First-principles data

Compound	Symmetry	Case	Method	Remark	Result
Ti$_4$AgCu$_3$Al$_4$	Amm2, no. 38	neutral vacant Al site (Va$_{\mathrm{Al}}$) (next to 1 Ag, 2 Al, 3 Cu and 6 Ti), 36-atom cell, from the pure elements	PBEsol	-	formation energy E$_f$ 2.5 eV
CaCu$_2$Al	P6$_3$/mmc, no. 194	(10-10) surface, 3.6 Å film	N12	-	electron work function 2.8 eV
GaAlAsSb	R3m	neutral Sb-on-Al antisite (next to 3 As and 1 Sb), 32-atom cell, from the pure elements	r2SCAN+D3(BJ)	doubtful	formation energy E$_f$ 2.3 eV
CaSn$_4$Se$_6$	Cmm2, no. 35	-	PBEsol	without LO-TO splitting	highest-frequency Γ mode without LO–TO splitting 208 1/cm
Zr4NiGa	I422	Mn substituting for Ni, 1 in 4	MACE-MPA-0 (machine-learned potential)	-	substitution energy 0.9 eV
CuMoO4	Cmcm	(110) surface, 4.8 Å film	r2SCAN	-	surface formation energy 0.4 J m⁻²
arsenopyrite-type RhP2	P21/c	(100) surface, 5.3 Å film	PBEsol	-	electron work function 5.0 eV
ZrTiAs	I4/mmm, no. 139	-	HSEsol	-	calculated electronic band gap 0.0 eV
MgHgSe$_2$	P1, no. 1	Sb dopant on a Hg site (Sb$_{\mathrm{Hg}}$) (site 1 of 2), 1 in 8	PBEsol	-	calculated maximum bandgap in the neighbourhood of the Fermi energy 0.653 eV; calculated energy gap between occupied and unoccupied states 0.000 eV
In$_3$AlN$_2$As$_2$	Pm, no. 6	neutral As-on-In antisite (As$_{\mathrm{In}}$) (site 2 of 6), 32-atom cell, from the pure elements	r2SCAN	-	formation energy E$_f$ 1.0 eV
In$_2$PAs	Pmn2$_1$, no. 31	Ge dopant on an In site (Ge$_{\mathrm{In}}$) (next to 4 As), 1 in 16	PBEsol	doubtful	substitution energy 0.8 eV
CsRb$_4$Br$_5$	I4/mmm, no. 139	(110) surface, 13.9 Å film	HISS+SOC	-	IP 6.8 eV
Sr8In2P	P-1	neutral In interstitial, 33-atom cell	PBEsol	-	near-Fermi-level density of states (DOS, window half-width ≈ 0.4 eV) 0.890 states/eV per atom
Ca4LuB3O10	Cm	neutral O vacancy (site 4 of 6), 36-atom cell, from the pure elements	r2SCAN+D4	-	formation energy E$_f$ 6.7 eV
IrIn$_2$	Fm-3m, no. 225	(110) surface, 11.2 Å film	PBEsol	-	electron work function 4.4 eV
Fr2NbSeBr5	I4mm	neutral He interstitial, 36-atom cell, from the pure elements	PET-MAD-S 1.6 (machine-learned potential)	-	formation energy E$_f$ 0.0 eV